Computed values

indium gallium zinc oxide (P2/m), W_In center, ordered-cation cell, In site, coordination number 6 (O), d_avg = 2.19 Å, M = 1 μB (q = +2), M = 2 μB (q = +1) | DFT-HSE06 (remark: such barriers missed their lab check, and real ones can be far lower) | classical barrier for electron capture at charge state +2 (configuration-coordinate diagram): 0.08 eV | hole capture barrier Eb (classical, CCD, initial charge state q = +1): 0.94 eV
initially bare m-ZrO₂(1̄11) at an oxygen replacement density of 1.5 nm⁻², with 2 Br taking the place of each O, reaction O(surface) + Br2(g) → 2 Br(surface) + 1/2 O2(g), 1.33 nm² supercell | rev-vdW-DF2//r²SCAN+rVV10 (remark: not checked against measurements) | mean ΔE_rxn from zero up to this coverage: -0.52 eV
Si(100)-(2×1):H with one H per dimer atom, reaction hexyne → C6H10* (in which the surface's Si-Si bond parts; hexyne = 3-hexyne), surface cell area 1.18 nm² | r²SCAN+rVV10 (remark: this method missed its lab check on barriers) | ΔE‡ (from the adsorbed state): 1.76 eV | TS energy relative to separated reactants: 1.40 eV
polar orthorhombic hafnium dioxide (Pca2₁), C_O-V_O associate, charge -1, spin 1/2, on the O site with 3 Hf at a mean 2.10 Å and the O site with 4 Hf at a mean 2.18 Å, about C1 symmetry, nucleus: Hf with 6 O at 2.09 to 2.21 Å, with the most spin | DFT-HSE06 (remark: hardly checked against measurements for such a metal; this charge is never the stable one; the electron may be partly the host's own; the orbital term is left out, and may be large; the isotropic part lacks core polarization) | A_iso(¹⁷⁷Hf): 299 MHz | ¹⁷⁷Hf dipolar HFC A_dip (A∥ = A_iso + 2A_dip): 16.3 MHz